First-principles data

We ran r²SCAN on tetragonal ZnGa₂O₄ (zinc gallate) [P4₁22, tetragonal] and found that its highest principal lattice thermal conductivity (LTC) at room temperature from an r2SCAN phonon BTE calculation is 19.44 W/mK.

When rhombohedral AlInO₃ [R3c, rhombohedral] is calculated with r²SCAN, the highest principal lattice thermal conductivity (LTC) at room temperature from an r2SCAN phonon BTE calculation is 13.06 W/mK.

We ran r2SCAN+rVV10 on monoclinic AuAgSiSe₃ [Cc, monoclinic] (temperature: 300) and found that its highest principal lattice thermal conductivity (LTC) at room temperature from an r2SCAN phonon BTE calculation is 0.93 W/mK, its r2SCAN-BTE orientationally averaged lattice thermal conductivity at room temperature in the isotopically pure limit is 0.69 W/mK, its r2SCAN BTE 4ph share of heat-carrying phonon scattering at room temperature is 16.1 %, its thermal-conductivity-weighted median phonon mean free path at room temperature from r2SCAN BTE calculations is 24.9 nm, its κ_ph,a (300 K, r2SCAN BTE) is 0.44 W/mK and its b-axis κ_l at room temperature obtained by solving the BTE with the r²SCAN functional is 0.68 W/mK.

We ran r2SCAN+rVV10 on orthorhombic BaCsP [Pbcn, orthorhombic] (temperature: 300) and found that its highest principal lattice thermal conductivity (LTC) at room temperature from an r2SCAN phonon BTE calculation is 0.73 W/mK, its r2SCAN-BTE orientationally averaged lattice thermal conductivity at room temperature in the isotopically pure limit is 0.61 W/mK, its r2SCAN BTE 4ph share of heat-carrying phonon scattering at room temperature is 18.7 %, its thermal-conductivity-weighted median phonon mean free path at room temperature from r2SCAN BTE calculations is 9.8 nm, its κ_ph,a (300 K, r2SCAN BTE) is 0.52 W/mK and its b-axis κ_l at room temperature obtained by solving the BTE with the r²SCAN functional is 0.58 W/mK.